DFT results

We ran SCAN on Si$_{3}$GeSn$_{2}$ (Imm2) (ε_[001] = -0.8%, uniaxial) and found that its density of states N(E) averaged over approximately E$_{F}$ ± 0.2 eV is 0.046 states/eV per atom, its energy relative to the unstrained structure is 0.459 meV atom⁻¹ and its tension-positive uniaxial stress is -0.723 GPa.
When Mn$_{3}$CrGe$_{4}$ (R3) (uniaxial ε_[0001] = -3.6%, ε$_{⊥}$ = 0) is calculated with DFT-PBEsol, the density of states N(E) averaged over approximately E$_{F}$ ± 0.2 eV is 0.769 states/eV per atom, the spin polarization around the Fermi energy is 6.02 % and the maximum atom-resolved spin moment is 1.804 μ_B.
When Zr$_{5}$C$_{2}$N$_{3}$ (R$\bar{3}$m) is calculated with DFT-r2SCAN, the density of states N(E) averaged over approximately E$_{F}$ ± 0.2 eV is 0.239 states/eV per atom.
When PtHfSiP (P4/nmm) is calculated with DFT-PBEsol, the density of states N(E) averaged over approximately E$_{F}$ ± 0.2 eV is 0.427 states/eV per atom.
When VZr$_{2}$HfN$_{4}$ (Pmm2) (uniaxial ε_[010] = +2.4%, ε$_{⊥}$ = 0) is calculated with DFT-PBE, the density of states N(E) averaged over approximately E$_{F}$ ± 0.2 eV is 0.431 states/eV per atom, the spin polarization around the Fermi energy is 15.47 %, the maximum atom-resolved spin moment is 1.492 μ_B, the energy relative to the unstrained structure is 9.818 meV atom⁻¹ and the tension-positive uniaxial stress is 11.30 GPa.
We ran DFT-r2SCAN on Pd$_{3}$Fe$_{2}$Mn (Pmmm) and found that its density of states N(E) averaged over approximately E$_{F}$ ± 0.2 eV is 0.527 states/eV per atom, its spin polarization around the Fermi energy is -49.96 % and its maximum atom-resolved spin moment is 3.884 μ_B.
When Sn$_{2}$CGe (P$\bar{4}$m2) is calculated with DFT-PBE, the density of states N(E) averaged over approximately E$_{F}$ ± 0.2 eV is 0.153 states/eV per atom, the average Fermi velocity is 3.628 10⁵ m/s, the arithmetic mean of the Voigt and Reuss shear moduli is 37.94 GPa, the Young's modulus (Voigt–Reuss–Hill average) is 95.39 GPa, the elastic stiffness constant C$_{11}$ is 112.2 GPa and the elastic stiffness constant C$_{12}$ is 39.58 GPa.
We ran rSCAN on PtCr$_{3}$N (Pm$\bar{3}$m) and found that its density of states N(E) averaged over approximately E$_{F}$ ± 0.2 eV is 0.873 states/eV per atom, its spin polarization around the Fermi energy is 59.28 % and its maximum atom-resolved spin moment is 2.046 μ_B.
When NiPtFe$_{6}$ (P$\bar{6}$m2) is calculated with BLYP, the density of states N(E) averaged over approximately E$_{F}$ ± 0.2 eV is 1.511 states/eV per atom, the spin polarization around the Fermi energy is 51.03 % and the maximum atom-resolved spin moment is 1.398 μ_B.
When zinc-blende NbN (F-43m) is calculated with rSCAN, the density of states N(E) averaged over approximately E$_{F}$ ± 0.2 eV is 0.644 states/eV per atom.
When Ni$_{2}$CoSi$_{6}$ (Immm) ((001) plane strained biaxially by -1.5%) is calculated with DFT-PBEsol, the density of states N(E) averaged over approximately E$_{F}$ ± 0.2 eV is 0.134 states/eV per atom.
We ran DFT-PBEsol on PdNiSi$_{2}$ (P2$_{1}$) ((100) plane strained biaxially by +3%) and found that its density of states N(E) averaged over approximately E$_{F}$ ± 0.2 eV is 0.251 states/eV per atom, its energy relative to the unstrained structure is 9.910 meV atom⁻¹ and its mean biaxial stress (tension positive) is 3.348 GPa.
We ran PW91 on B2 ruthenium monosilicide ((110) plane strained biaxially by +3%) (remark: doubtful) and found that its density of states N(E) averaged over approximately E$_{F}$ ± 0.2 eV is 0.139 states/eV per atom.
When SiNiGe (P6$_{3}$/mmc) is calculated with DFT-PBEsol, the density of states N(E) averaged over approximately E$_{F}$ ± 0.2 eV is 0.776 states/eV per atom.
When RuCoNiSi6 (P3m1) (+1.5% biaxial strain in the (0001) plane, other dimensions held) is calculated with DFT-r2SCAN, the density of states N(E) averaged over approximately E$_{F}$ ± 0.2 eV is 0.363 states/eV per atom.
When BaCs (C2/m) (uniaxial ε_[010] = +1%, ε$_{⊥}$ = 0) is calculated with DFT-PBEsol, the density of states N(E) averaged over approximately E$_{F}$ ± 0.2 eV is 1.443 states/eV per atom, the energy relative to the unstrained structure is 0.089 meV atom⁻¹ and the tension-positive uniaxial stress is 0.063 GPa.
We ran WC on TaBiSe$_{4}$ (P$\bar{6}$m2) ((0001) plane strained biaxially by -0.75%) and found that its density of states N(E) averaged over approximately E$_{F}$ ± 0.2 eV is 0.743 states/eV per atom.
We ran DFT (LDA) on C15 LaNi2 (Fd-3m) and found that its density of states N(E) averaged over approximately E$_{F}$ ± 0.2 eV is 0.588 states/eV per atom.
When Mo$_{2}$WTa (P2/m) ((001) plane strained biaxially by +2%, remaining dimensions unchanged) is calculated with DFT-PBE, the density of states N(E) averaged over approximately E$_{F}$ ± 0.2 eV is 0.434 states/eV per atom, the average Fermi velocity is 7.013 10⁵ m/s, the energy relative to the unstrained structure is 22.08 meV atom⁻¹ and the mean biaxial stress (tension positive) is 10.59 GPa.
When MoZr$_{3}$N$_{4}$ (Cmmm) (at the lattice parameters of Ti$_{3}$MoN$_{4}$) is calculated with DFT-PBEsol, the density of states N(E) averaged over approximately E$_{F}$ ± 0.2 eV is 0.274 states/eV per atom.
We ran DFT-PBE on Ni$_{4}$CoY (Cmmm) and found that its density of states N(E) averaged over approximately E$_{F}$ ± 0.2 eV is 1.117 states/eV per atom, its spin polarization around the Fermi energy is -61.57 % and its maximum atom-resolved spin moment is 1.493 μ_B.
We ran SCAN on Hf3Zr2C5 (R-3m) and found that its density of states N(E) averaged over approximately E$_{F}$ ± 0.2 eV is 0.128 states/eV per atom.
When MoTiCN (P3m1) is calculated with SCAN, the density of states N(E) averaged over approximately E$_{F}$ ± 0.2 eV is 0.869 states/eV per atom and the average Fermi velocity is 2.684 10⁵ m/s.
We ran SCAN on Au$_{3}$Cl$_{2}$Br (Immm) and found that its density of states N(E) averaged over approximately E$_{F}$ ± 0.2 eV is 0.342 states/eV per atom.
We ran DFT (LDA) on MoGeSi (I4mm) ((001) plane strained biaxially by +0.75%) (remark: doubtful) and found that its density of states N(E) averaged over approximately E$_{F}$ ± 0.2 eV is 0.125 states/eV per atom.
When GdAs (Fm-3m) is calculated with DFT-PBE, the density of states N(E) averaged over approximately E$_{F}$ ± 0.2 eV is 0.118 states/eV per atom, the spin polarization around the Fermi energy is 12.78 % and the maximum atom-resolved spin moment is 6.977 μ_B.
When Al$_{2}$Ti$_{4}$CN (P$\bar{3}$m1) is calculated with DFT-PBEsol, the density of states N(E) averaged over approximately E$_{F}$ ± 0.2 eV is 0.450 states/eV per atom.
We ran DFT (LDA) on Sn$_{2}$NiCu$_{3}$Ag$_{2}$ (R3m) (under 3 GPa) and found that its density of states N(E) averaged over approximately E$_{F}$ ± 0.2 eV is 0.339 states/eV per atom.
We ran DFT-PBEsol on SnNiCuAg (Pmm2) and found that its density of states N(E) averaged over approximately E$_{F}$ ± 0.2 eV is 0.410 states/eV per atom.
When La3Si2 (P4/mbm) (-0.5% biaxial strain in the (110) plane) is calculated with RPBE, the density of states N(E) averaged over approximately E$_{F}$ ± 0.2 eV is 1.095 states/eV per atom.
We ran DFT-PBE on Nb$_{3}$Zr$_{2}$CN$_{4}$ (Immm) and found that its density of states N(E) averaged over approximately E$_{F}$ ± 0.2 eV is 0.420 states/eV per atom.
We ran DFT-r2SCAN on Zr$_{3}$Hf$_{2}$C$_{5}$ (R$\bar{3}$m) and found that its density of states N(E) averaged over approximately E$_{F}$ ± 0.2 eV is 0.127 states/eV per atom.